| Compound | Case | Functional | Remark | Result |
|---|---|---|---|---|
| bcc Ta | monocrystalline, zero surface specularity, mean over crystallographic orientations | RPBE + a Boltzmann size-effect model | not checked against measurements | square-wire resistivity at 295 K (5 nm wide) 22.4 μΩ cm; square-wire resistivity at 295 K (10 nm wide) 18.0 μΩ cm; square-wire resistivity at 295 K (20 nm wide) 15.9 μΩ cm; square-wire resistivity at 295 K (50 nm wide) 14.7 μΩ cm |
| CrB-type NiB | (011) surface orientation, in-plane transport direction orthogonal to [100], no grain boundaries, purely diffuse surface scattering | r2SCAN + a Boltzmann size-effect model | not checked against measurements; its bulk resistivity comes from a calculation that missed its lab check | square-wire resistivity at 295 K (5 nm wide) 30.5 μΩ cm; square-wire resistivity at 295 K (10 nm wide) 19.7 μΩ cm; square-wire resistivity at 295 K (20 nm wide) 14.3 μΩ cm |